Calculated properties

Crystal  Symmetry  System  Theory  Theoretical smallest direct gap [eV]  lab value
rhombohedral LiInNCl  R3m, No. 160  -  WC  1.030  -
4H-SiC  P63mc  at 4 GPa  RPBE  3.402  SiC (cubic, F-43m) at ambient pressure: smallest direct gap = 6.0 eV (300 K)
rhombohedral ordered ZnIn0.5Al1.5O4  R-3m, No. 166  under +1.2% shear between [1-100] and [0001]  PBE+D3(BJ)  2.964  -
BaCaTi2O6  Pmm2  -  GGA-PBE  2.348  -
orthorhombic PbZrO3  Cmcm, No. 63  under uniaxial strain of +2.4% in the [100] direction  GGA-PBEsol  2.051  -
tetragonal LiCuCl2  P4/mmm, No. 123  -  DFT-LDA  1.471  -
RuFeS4  P2/m  -  DFT-LDA  1.043  -
Ge3Si7  Imm2  -1.5% biaxial strain in the (001) plane  GGA-PBE  0.886  -